First-principles data

r2SCAN meta-GGA run on ordered In₀.₂₅Al₀.₇₅P in P4̄3m, #215, Pd substitutional on Al, alloy with an ordered atomic arrangement (remark: the spin is unsure) finished: m_loc(Pd), q = -2, PAW-sphere projection = 0.37 Bohr magnetons